1. thermal ALD of MoSi2 on Mo/Si-terminated tetragonal MoSi2(110) from Mo((CH3)3CN)2(N(CH3)2)2, then Si2H6, doses: 10 Pa for 2 s then 100 Pa for 10 s, with 5 s purges: a mean-field microkinetic model on rev-vdW-DF2 (worse than guessing on published processes) (remark: this model missed its lab check; growth from the precursor alone may be false; the model has no sink for the precursor's carbon, so any that stays limits growth; saturation is unsure, as dense layers rebuild the surface; no growth of MoSi2, with solid C favoured; that may be false, as this functional puts deposition too far uphill) net growth per cycle of molybdenum at a deposition temperature of 200 °C 0.0056 atoms/nm², net growth per cycle of silicon at a deposition temperature of 200 °C 0.011 atoms/nm², net growth per cycle of molybdenum at a deposition temperature of 300 °C 0.0054 atoms/nm², net growth per cycle of silicon at a deposition temperature of 300 °C 0.011 atoms/nm²
2. thermal ABC-type ALD of Mo₃Si (A = MoOCl₄, B = SiH₄, C = H₂) on Si-terminated Mo₃Si(110), doses: 10 Pa for 2 s then 100 Pa for 10 s then 100 Pa for 10 s, with 5 s purges: a mean-field microkinetic model on optB88-vdW//rev-vdW-DF2 (worse than guessing on published processes) (remark: this model missed its lab check; some by-products' volatility is assumed; saturation is unsure, as dense layers rebuild the surface; self-limited growth, off the film's composition; the amount may depend on the film's assumed reach; not yet steady) net growth per cycle of molybdenum at a deposition temperature of 400 °C 3.0 atoms/nm², net growth per cycle of silicon at a deposition temperature of 400 °C 6.0 atoms/nm²
3. thermal ALD of Mo on Mo(110) from MoO2F2, then N2H4, doses: 10 Pa for 2 s then 100 Pa for 10 s, with 5 s purges: a mean-field microkinetic model on optB88-vdW//rev-vdW-DF2 (worse than guessing on published processes) (remark: this model missed its lab check; saturation is unsure, as dense layers rebuild the surface; no growth of Mo, with solid MoO2 favoured; that may be false, as this functional puts deposition too far uphill) net growth per cycle of molybdenum at a deposition temperature of 400 °C 0.00 atoms/nm²